Calculated properties

According to r²SCAN on HSE06 geometries, Be on Si's site in α-quartz SiO2 (P3221) (charge -1, spin 1/2, about C1 symmetry, nucleus: O with 2 Si at 1.61 to 1.63 Å, 4.8 Å from the atom with the most spin) has an oxygen-17 quadrupole coupling constant (QCC) of -5.30 MHz and a net unpaired spin inside the atomic Voronoi polyhedron of 0.027 electrons.
According to hybrid DFT (HSE06), a Zr-for-Al substitution (Zr_Al) in α-Al2O3 (charge 0, spin 1/2, about C1 symmetry, nucleus: Al with 6 O at 1.84 to 1.97 Å, 3.57 Å from the atom with the most spin) has a net unpaired spin inside the atomic Voronoi polyhedron of 0.001 electrons.
At the ωB97M-V//ωB97X-D3(BJ) level, the gas-phase dissociation Sc(vinyl)Cl2⁻ (rearranged) → Sc(vinyl)Cl + Cl⁻ (remark: not checked against measurements) shows a D(0 K) of 2.93 eV.
According to r²SCAN+rVV10, the reaction Li* + F* + HI(g) → LiI* + HF(g) at a top Li atom (originally bonded to 5 F) on LiF (100) (1.18 nm² cell) (remark: not checked against measurements) has a reaction energy ΔE for taking up the ligand of 0.48 eV.
At the DFT (r2SCAN) level, a Ga atom (bonded to 5 O; 3.67 Å from the defect) at an O vacancy (charge 0; the missing O was bonded to 2 Ga and 1 Zn; nearest metals Ga at 1.6 Å, Zn at 1.6 Å, Ga at 1.7 Å, Zn at 3.1 Å and In at 3.3 Å) in amorphous InGaZnO4 (a-InGaZnO4) (remark: such values missed their lab check; a learned potential made the glass) shows a ⁷¹Ga quadrupole coupling constant (C_Q) of 22.9 MHz and a quadrupolar asymmetry of 0.42.
According to r²SCAN+rVV10, the ligand transfer F* + Ga(NMe2)3 → NMe2* + GaF(NMe2)2, which hands NMe2 to a top Hf atom (originally bonded to 5 F and 1 O) on amorphous HfO2 (6.7 F nm⁻²) (1.19 nm² cell) (remark: not checked against measurements; one patch of a glass that a learned potential made; the product has a lower form; the surface is metastable, as it has a lower form) has an E_rxn, isolated reactants to isolated products of 0.35 eV and a desorption energy (E_des) of the gas-phase product of 1.44 eV.
At the r²SCAN+rVV10//rev-vdW-DF2 level, P2/TaSi2(10-12) (Si-terminated) (remark: the same calculation in rev-vdW-DF2 missed its lab check; the surface itself rearranges) shows a formation energy referenced to gas-phase PH3 and H2 of -2.75 eV.
At the harmonic transition-state theory on RPBE//rev-vdW-DF2 level, the reaction W(N(CH3)2)* + O* → W(CH3NCH2)* + OH* on W(110) shows a 200 °C forward rate constant per site at unit coverages, log10(k/s⁻¹) of -6.3, a 300 °C forward rate constant per site at unit coverages, log10(k/s⁻¹) of -3.0, a 400 °C forward rate constant per site at unit coverages, log10(k/s⁻¹) of -0.7 and a log₁₀(k_−1/s⁻¹), reverse step, per site with θ = 1 for each reacting adsorbate, T = 300 °C of 3.3.
At the PBEsol on HSE06 geometries level, an O vacancy (charge +1; spin moment 1 μB; 1.7 Å into the amorphous ZrO2 from the interface; nearest its centre are O at 1.4 Å, Al at 1.6 Å and O at 1.7 Å) in a stack of amorphous ZrO2 on amorphous Al2O3 (remark: atoms' shifts narrowly missed their lab check; one small model of the interface; includes a wider rearrangement of the stack; the carrier is trapped on other atoms nearby) shows an initial-state contribution to the defect-induced O 1s binding-energy shift of an atom 1.4 Å from the defect's center of 0.19 eV, an initial-state contribution to the defect-induced Al 2p binding-energy shift of an atom 1.6 Å from the defect's center of -0.08 eV, an initial-state contribution to the defect-induced O 1s binding-energy shift of an atom 1.7 Å from the defect's center of -0.05 eV, an initial-state contribution to the defect-induced Zr 3d binding-energy shift of an atom 2.4 Å from the defect's center of -0.06 eV, an initial-state contribution to the defect-induced O 1s binding-energy shift of an atom 2.6 Å from the defect's center of 0.07 eV and an initial-state contribution to the defect-induced O 1s binding-energy shift of an atom 2.8 Å from the defect's center of 0.28 eV.
According to CCSD(T)//ωB97X-D3(BJ), gaseous MoEt (name: ethylmolybdenum) (remark: not checked against measurements) has an IE_v of 7.18 eV, an adiabatic ionization potential with rearrangement of the cation of 6.65 eV, an EA (vertical) of 0.60 eV, an adiabatic electron affinity of 0.63 eV and a vertical detachment energy of the anion of 0.61 eV.
According to scalar-relativistic MP2, an isolated pair of neutral He and V atoms (lowest electronic state found, relative to the separate atoms) (remark: not checked against measurements) has an interaction energy at a separation of 1.3 Å of 3.105 eV, an interaction energy at a separation of 1.4 Å of 1.913 eV, an interaction energy at a separation of 1.5 Å of 1.193 eV, an interaction energy at a separation of 1.6 Å of 0.767 eV, an interaction energy at a separation of 1.8 Å of 0.374 eV and an interaction energy at a separation of 2 Å of 0.237 eV.
At the r²SCAN + transition-state theory with r²SCAN vibrations level, a Lu-site vacancy (V_Lu) in cubic intermetallic Al2Lu (Fd-3m) (remark: this method missed its lab check on diffusion in compounds) shows a log10 of the defect diffusion coefficient in cm²/s at 300 °C of -10.6.
At the r²SCAN+rVV10//rev-vdW-DF2 level, CCHOH* → CCHO* + H* on Ru(0001) (remark: not checked against measurements) shows a reaction energy E_rxn, non-interacting separate adsorbates of -0.24 eV.
At the hybrid DFT (HSE06) level, migration of the Ru interstitial in sinoite (Si2N2O) (path: the lowest for long-range travel along one line, charge +1) (remark: not checked against measurements) shows a diffusion energy barrier of 0.59 eV.
According to ωB97M-V//ωB97X-D3(BJ), the gas-phase dissociation SeH(vinyl)⁺ → Se(vinyl)⁺ (rearranged) + H (remark: not checked against measurements; a ground state's spin is unsure) has a D(0 K) of 3.08 eV.
According to RPBE on r²SCAN+rVV10 geometries, tetragonal-phase (P4mm) BaTiO3(001) with RuO2-terminated SrRuO3(001) top and bottom contacts shorted together (17 cation planes thick, ending in BaO, cubic perovskite SrRuO3 strained to fit the film, abrupt single-domain model, with Pb in place of all the outermost cations at its top interface, polarized away from the top interface) (remark: not checked against measurements; a band edge is near the Fermi level in r2SCAN+rVV10, so carriers may spill into the film) has an electric field in the film perpendicular to the interfaces (positive in the polarisation direction) of -2.0 MV/cm.
At the ωB97M-V//ωB97X-D3(BJ) level, gaseous SiH2(OSiMe3) (name: dihydrido(trimethylsiloxo)silicon) (remark: not checked against measurements) shows an IE_v of 7.75 eV, an adiabatic IP of 6.55 eV, an EA (vertical) of 0.62 eV, an adiabatic electron affinity of 1.40 eV and a vertical detachment energy of the anion of 2.13 eV.
At the r²SCAN+rVV10 level, the reaction Si-O + HF → Si-F + H-O of one molecule with one Si-O bond in non-crystalline Hf2Si2O5N2 (at one 1.68 Å bond picked as typical, with the attacked Si bonded to 2 O and 2 N, and the leaving O to 1 Si and 2 Hf at angles of 92° and 127° to the bond) (remark: a learned potential made the glass) shows a zero-point vibrational energy correction for the pre-reactive complex with respect to the separated molecule and glass of 0.06 eV.
At the DFT (r2SCAN) level, an Ag-for-Mo substitution (Ag_Mo) in α-MoSi2 (remark: not checked against measurements) shows a lowest eigenvalue of the elastic dipole tensor (positive for lattice expansion) of 5.1 eV, a P_2, elastic dipole tensor eigenvalue with P_1 ≤ P_2 ≤ P_3 (positive for expansion) of 9.3 eV and a largest eigenvalue of the defect force-dipole tensor (positive when the defect expands the lattice) of 9.3 eV.
According to r²SCAN+rVV10, Si-doped m-Hf0.5Zr0.5O2 (P21/c), 6.25 cat% Si (clamped to the polar phase's (111) plane at +2% biaxial strain, in its own lowest orientation, one quasi-random Hf15Zr15Si2O64 cell) has an effective coordination number of Si of 4.8, an average first-shell bond length of Si of 1.758 Å, an effective coordination number of Hf of 6.6, an average first-shell bond length of Hf of 2.125 Å, an effective coordination number of Zr of 6.6 and an average first-shell bond length of Zr of 2.132 Å.
At the r²SCAN+rVV10 level, AlN held in the flat h-BN-type structure with 50% cation substitution by scandium arranged as complete [0001] columns (stress-free, Al24Sc24N48 cell) (remark: not checked against measurements) shows an energy referenced to the wurtzite polymorph of 40.8 meV per formula unit.
At the harmonic transition-state theory on RPBE//rev-vdW-DF2 level, dissociation of adsorbed CH3Br into CH3* and Br* on Si-terminated NbSi2(10-12) shows a log10 of the forward rate constant in s⁻¹ at 200 °C of 5.3, a log10 of the forward rate constant in s⁻¹ at 300 °C of 6.7, a log10 of the forward rate constant in s⁻¹ at 400 °C of 7.7, a log₁₀(k_−1/s⁻¹), reverse step, per site with θ = 1 for each reacting adsorbate, T = 300 °C of -7.4 and a log10 γ at 300 °C, γ = reaction probability per gas-surface collision of -9.5.
According to DFT (PBEsol), 3-atom Au cluster on the clean buckled-dimer Si(100)-p(2×2) surface (lowest form found, unreacted with the surface) (remark: the same calculation in r2SCAN+rVV10 missed its lab check; may include a change of the surface itself; rests on an intact structure that is metastable against reacting with the surface) has an island binding energy per atom with respect to well-separated adatoms (> 0 if bound) of 0.01 eV, a binding energy of one atom to the rest of the adsorbed cluster, relative to an isolated adatom (positive if bound) of -0.08 eV, an energy per atom relative to the bulk metal of 0.13 eV and an average binding energy per atom of the supported cluster, free-atom reference (positive = bound) of 3.60 eV.
At the rev-vdW-DF2 level, the reaction SiBr* + H* → HBr* + Si* on Mo(321) (remark: this method missed its lab check; probably too high; only an estimate, as no saddle converged) shows a transition-state energy relative to the separately adsorbed reactants of 2.01 eV.